DFT results

At the PW6B95-D3(BJ)//ωB97X-D3(BJ) level, the gas-phase ligand exchange Rh(CH2CHCH2)3 + SiH2I2 → Rh(CH2CHCH2)2I + SiH2ICH2CHCH2 (remark: not checked against measurements) shows an activation enthalpy ΔH‡ at 298 K for the singlet pathway from isolated reactants of 16.9 kJ mol⁻¹.
At the r²SCAN-D4//ωB97X-D3(BJ) level, BCl$_{3}$ + H$_{2}$O$_{2}$ → BCl$_{2}$OOH + HCl (gas-phase protonolysis) (remark: the same calculation in ωB97M-V missed its lab check on activation energies) shows an activation enthalpy ΔH‡ at 298 K for the singlet pathway from isolated reactants of 30.5 kJ mol⁻¹.
At the r²SCAN-D4//ωB97X-D3(BJ) level, Ni(CH$_{2}$CHCH$_{2}$)$_{2}$ + HCl → Ni(CH$_{2}$CHCH$_{2}$)Cl + CH$_{3}$CHCH$_{2}$ (gas-phase protonolysis) (remark: the same calculation in ωB97M-V missed its lab check on activation energies) shows an activation enthalpy ΔH‡ at 298 K for the singlet pathway from isolated reactants of 9.9 kJ mol⁻¹.
At the rev-vdW-DF2//PBE0-D3(BJ) level, the gas-phase reaction Si(CH3)3(N(C(CH3)(NCH(CH3)2))(CH(CH3)2)) → Si(CH3)3(N(C(CH3)(NH))(CH(CH3)2)) + CH3CHCH2 (remark: the same calculation in ωB97M-V missed its lab check on main-group barriers) shows an enthalpy of activation at 298 K for a single step of 236.4 kJ mol⁻¹.
At the PBE0-D3(BJ) level, the gas-phase reaction SnF4 + NH3 → SnF3(NH2) + HF (remark: not checked against measurements; the saddle lies below the separated products; the reactants first form a complex; the barrier from the reactants' complex may be much higher) shows a one-step enthalpic barrier at 298 K, measured from the isolated reactants of -13.0 kJ mol⁻¹ and an entropy change from separated reactants to the transition state of one step (298 K, 1 bar) of -139 J/(mol K).
At the ωB97M(2)//PBE0-D3(BJ) level, the gas-phase reaction ZnCl(NHiPr) → ZnCl(NH2) + propene (remark: not checked against measurements) shows a ΔH‡ (298 K), one step of 278.1 kJ mol⁻¹.
According to ωB97M(2)//PBE0-D3(BJ), the gas-phase reaction SiMe4 + H2O → SiMe3(OH) + CH4 (remark: not checked against measurements; the barrier from the reactants' complex may be much higher) has a one-step enthalpic barrier at 298 K, measured from the isolated reactants of 204.0 kJ mol⁻¹.
At the r²SCAN+rVV10//PBE0-D3(BJ) level, the gas-phase reaction SiH3F → SiHF + H2 (remark: the same calculation in ωB97M-V missed its lab check on main-group barriers) shows an enthalpy of activation at 298 K for a single step of 256.8 kJ mol⁻¹.
At the ωB97M(2)//PBE0-D3(BJ) level, the gas-phase reaction AlH2(SiMe3) → AlH + SiHMe3 (remark: not checked against measurements) shows a ΔH‡ (298 K), one step of 161.7 kJ mol⁻¹.
According to CCSD(T)//PBE0-D3(BJ), the gas-phase reaction PF3 + H2O → PF2(OH) + HF (remark: not checked against measurements; the barrier from the reactants' complex may be much higher) has a one-step enthalpic barrier at 298 K, measured from the isolated reactants of 147.7 kJ mol⁻¹.
At the PW6B95-D3(BJ)//ωB97X-D3(BJ) level, the gas-phase ligand exchange SiH2Cl2 + AlI3 → SiH2ClI + AlClI2 (remark: not checked against measurements) shows an activation enthalpy ΔH‡ at 298 K for the singlet pathway from isolated reactants of 32.5 kJ mol⁻¹.
According to CCSD(T)//ωB97X-D3(BJ), the gas-phase ligand-exchange reaction GeCl$_{4}$ + Si$_{2}$H$_{6}$ → GeHCl$_{3}$ + SiH$_{3}$SiH$_{2}$Cl (remark: not checked against measurements; its basis overbinds saddles with such heavy atoms, so the barrier is probably too low) has an activation enthalpy ΔH‡ at 298 K for the singlet pathway from isolated reactants of 179.7 kJ mol⁻¹.